1. (001) facet of monoclinic-phase ZrO2, fluorinated to 7.5 bridging F per nm², surface Zr atom (bonded to 5 O and 2 F; 1.4 Å below the surface's top heavy atom; one of 4 alike): r2SCAN ΔSCF on r2SCAN+rVV10 geometries (remark: its lab check passed, but had no case like this; less sure for a transition metal in a compound) core-level Zr 3d5/2 binding-energy shift (relative to the substrate's own line) 0.33 eV, initial-state part of the Zr 3d5/2 shift (relative to the substrate's own line) 0.04 eV, final-state (screening) part of the Zr 3d5/2 shift (relative to the substrate's own line) 0.29 eV